First-principles data

## Ta2Ag9Ni in P4/mmm
HSE06 hybrid DFT results
remark: doubtful
heat of formation: 0.5 eV per atom

## orthorhombic NbAs (niobium arsenide) in Cmcm, #63
r2SCAN meta-GGA results
heat of formation: -0.7 eV per atom

## orthorhombic BaCeAuTe3 in Cmcm, #63
r2SCAN meta-GGA results
remark: doubtful: it includes the strain energy of another functional's geometry
heat of formation: -1.5 eV per atom

## Sr6In2O in Fm-3m
MACE-MPA-0 (machine-learned potential) results
heat of formation: -0.8 eV per atom

## monoclinic HgPbZn8Se6Te4 in C2, #5
r2SCAN meta-GGA results
heat of formation: -0.6 eV per atom

## ZrSiC2 in P3m1
TPSS results
remark: doubtful: it includes the strain energy of another functional's geometry
heat of formation: -0.1 eV per atom

## tetragonal WGa8 in I4/mmm, #139
r2SCAN+SOC results
remark: doubtful: it includes the strain energy of another functional's geometry
heat of formation: 0.2 eV per atom

## monoclinic Ba4SiCl4 in C2/m, #12
GGA-PBEsol results
heat of formation: -1.8 eV per atom